Computed values

## monoclinic HfO2 (space group P21/c), interstitial Mg, in the lowest form on its migration path
PBEsol results
remark: a rival form or path lies close; not checked against measurements
relaxation volume for q = +2, E_F at the VBM: 6.6 Å³
Ω_rel for q = +2 with E_F at the conduction-band minimum: 9.6 Å³

## 4H-SiC (space group P6_3mc), complex formed by a vacancy on the Si sublattice and a N-on-C substitution, most favourable atomic arrangement for each defect charge
HSE06 results
remark: not checked against measurements
defect relaxation volume for q = 0: 0.7 Å³
dE_f/dε for biaxial strain in the (001) plane, tension positive, q = 0: 55 meV/%
minimum ∂E_form/∂ε over orientations, uniaxial tension along [100] with lateral relaxation, charge state 0: 6 meV/%
strain derivative of the defect formation energy for uniaxial stress along [100] (tensile strain positive), charge state 0, maximum over defect orientations: 30 meV/%